Calculated properties

Task: estimate the r2SCAN + Kubo-Greenwood on PBEsol geometries result for randomly placed In atoms on Ru sites in RuAl in Pm-3m (11.8 per 100 lattice sites, or 24% of the Ru sites, atoms at rest, averaged over directions).
Answer: residual resistivity 115 μΩ cm and residual resistivity per defect concentration 9.8 μΩ cm per % of sites

Task: estimate the r2SCAN + Kubo-Greenwood on PBEsol geometries result for randomly placed Ru atoms on Mo sites in Mo in Im-3m (12.0 per 100 lattice sites, atoms at rest, averaged over directions).
Answer: residual resistivity 25.5 μΩ cm and residual resistivity per defect concentration 2.1 μΩ cm per % of sites

Q: What does PBEsol + Kubo-Greenwood give for a random distribution of Ti on the Sc sublattice of scandium trialuminide in Pm-3m, No. 221 (concentration 12% on the scandium sublattice, 2.9 per 100 sites overall, frozen ions, orientationally averaged) (remark: over 15% unsure, as the sampled cells differ; the extrapolation to zero broadening is over 20% unsure)?
A: The residual resistivity is 6.6 μΩ cm and the residual resistivity per defect concentration is 2.3 μΩ cm per % of sites.

Task: estimate the LDA + Kubo-Greenwood on PBEsol geometries result for a random distribution of Zn on the Cu sublattice of copper in Fm-3m, No. 225 (mean over directions with stationary atoms, 25.0 defects for every 100 sites of the host lattice).
Answer: residual resistivity 4.1 μΩ cm and residual resistivity per defect concentration 0.16 μΩ cm per % of sites

Q: What does r2SCAN + Kubo-Greenwood on PBEsol geometries give for randomly placed Co atoms on Si sites in CoSi2 in Fm-3m (5.8 per 100 lattice sites, or 9% of the Si sites, begun with parallel moments, atoms at rest, averaged over directions, two spin channels in parallel) (remark: spin mixing could raise it; this functional tends to overestimate metals' moments)?
A: The residual resistivity is 101 μΩ cm and the residual resistivity per defect concentration is 17 μΩ cm per % of sites.

Task: estimate the PBEsol + Kubo-Greenwood result for chemical (antisite) disorder in Zr₄Al₃ in P6/mmm, No. 191 (direction-averaged, atomic motion neglected, long-range order 0.75, ordered limit 1, random limit 0) (remark: not checked against measurements).
Answer: residual resistivity 150 μΩ cm

Task: estimate the PBEsol + Kubo-Greenwood result for randomly placed Sn atoms on W sites in W in Im-3m (3.0 per 100 lattice sites, atoms at rest, averaged over directions) (remark: spin-orbit coupling, which is left out, would probably raise it).
Answer: residual resistivity 26.5 μΩ cm and residual resistivity per defect concentration 8.8 μΩ cm per % of sites

Q: What does LDA + Kubo-Greenwood on PBEsol geometries give for a random distribution of W on the Rh sublattice of rhodium aluminide in Pm-3m, No. 221 (concentration 6% on the rhodium sublattice, 2.8 per 100 sites overall, frozen ions, orientationally averaged) (remark: the extrapolation to zero broadening is over 20% unsure)?
A: The residual resistivity is 67.3 μΩ cm and the residual resistivity per defect concentration is 24 μΩ cm per % of sites.

Task: estimate the LDA + Kubo-Greenwood on PBEsol geometries result for randomly placed Zn atoms on Rh sites in Rh in Fm-3m (2.9 per 100 lattice sites, atoms at rest, averaged over directions).
Answer: residual resistivity 9.1 μΩ cm and residual resistivity per defect concentration 3.2 μΩ cm per % of sites